DFT results

## non-crystalline InGaZnO4 formed by cooling at 270 kelvin per picosecond, In atom (bonded to 5 O; to 6 O without the defect; 2.59 Å from the defect) at an O vacancy holding one H (charge -1; as H on metal; the missing O was bonded to 1 In, 1 Ga and 2 Zn; nearest metals Zn at 1.7 Å, Zn at 1.8 Å, Ga at 1.8 Å, In at 2.6 Å and Zn at 3.3 Å)
r²SCAN results
remark: not checked against measurements; a learned potential made the glass; it may ionize in a larger cell; metals trap two of the electrons, and in HSE06 such forms are almost never as stable as charge +1; without the cell's charged background, about 0.2 eV higher per unit of positive charge; with the core hole its sign may differ
initial-state In 1s binding-energy shift (relative to its element's mean in the defect-free film): -0.03 eV
initial-state In 1s binding-energy shift (relative to the same atom without the defect): 0.03 eV